crystal  symmetry  method  result
inverse trirutile WV2O6  -  r²SCAN+U  mean on site force constant (V) 286 N/m; mean on site force constant (W) 482 N/m; mean on site force constant (O) 218 N/m
Fe2CaP2  I4/mmm  r²SCAN  mean on site force constant (Ca) 57 N/m; mean on site force constant (Fe) 194 N/m; mean on site force constant (P) 160 N/m